DFT results

F at an O vacancy near the interface of SiO$_2$ with Si-strained Si$_{0.75}$Ge$_{0.25}$(001), at a depth of 0.3 Å in the Si$_{0.75}$Ge$_{0.25}$ from interface 1 by r²SCAN (remark: one site in one model; not checked against measurements) -> reaction energy ΔE of passivation by atom exchange with F$_2$ molecules, for a Fermi level in the middle of the Si$_{0.75}$Ge$_{0.25}$ band gap (ΔE < 0 if exothermic) -3.72 eV, passivation ΔE (exothermic negative) for reaction with HF giving off 1/2 H$_2$, Fermi level at gap center of Si$_{0.75}$Ge$_{0.25}$ -0.91 eV